Calculated properties

PBEsol predicts that LiDySe2 (space group R-3m, no. 166) has a mass density of 6.135 g/cm^3, an average nearest-neighbor distance of 2.800 angstrom, a unit-cell edge length a of 4.008 angstrom, a lattice parameter c of 19.10 angstrom and an average of the 6 shortest interatomic distances from the Dy site of 2.827 angstrom.
PBEsol gives G-phase Ti6Ni16Ge7 ((110) in-plane biaxial strain of +1.2%) a mass density of 7.972 g/cm^3, an average nearest-neighbor distance of 2.379 angstrom, a shortest Ti–X distance (X in the first shell) of 2.637 angstrom, a maximum distance from Ti to its first-shell neighbors of 3.399 angstrom and an out-of-plane strain ε⊥ for the (110) orientation of -1.020 %.
r2SCAN gives PbGe2Se3 (space group Immm, no. 71) a mass density of 6.601 g/cm^3, an average nearest-neighbor distance of 2.823 angstrom, a unit-cell edge length a of 4.086 angstrom, a b of 5.845 angstrom, a lattice parameter c of 12.41 angstrom and an average of the 6 shortest interatomic distances from the Se site of 2.916 angstrom.
PBEsol predicts that Ni2Ga (space group Cmmm, no. 65) has a mass density of 8.966 g/cm^3, an average nearest-neighbor distance of 2.373 angstrom, a unit-cell edge length a of 3.990 angstrom, a b of 6.902 angstrom, a lattice parameter c of 2.517 angstrom and an average of the 11 shortest interatomic distances from the Ni site of 2.516 angstrom.
PBE gives ZrC2 (space group I41/amd, no. 141) a mass density of 3.767 g/cm^3, an average nearest-neighbor distance of 2.206 angstrom, a unit-cell edge length a of 4.330 angstrom, a lattice parameter c of 10.84 angstrom and an average of the 3 shortest interatomic distances from the C site of 2.232 angstrom.
PBE+D3(BJ) gives AlB2As3 (space group P3m1, no. 156) a mass density of 4.695 g/cm^3, an average nearest-neighbor distance of 2.154 angstrom, a unit-cell edge length a of 3.351 angstrom, a lattice parameter c of 19.88 angstrom and an average of the 3 shortest interatomic distances from the As site of 2.172 angstrom.
PBE predicts that BaMn2As2 (space group I4/mmm) (spins alternating (100) planes) has a mass density of 5.850 g/cm^3 and an average nearest-neighbor distance of 2.701 angstrom.
PBEsol gives HfV3O8 (space group C2/m, no. 12) a mass density of 6.153 g/cm^3, an average nearest-neighbor distance of 1.922 angstrom, a unit-cell edge length a of 9.152 angstrom, a b of 5.875 angstrom, a lattice parameter c of 4.611 angstrom and an angle β between the conventional lattice vectors a and c of 90.68 °.